Simulation summary

We ran r2SCAN+rVV10 on Cs2SrMgBr6 [Fm-3m] and found that its volume per atom is 35.3 Å³/atom.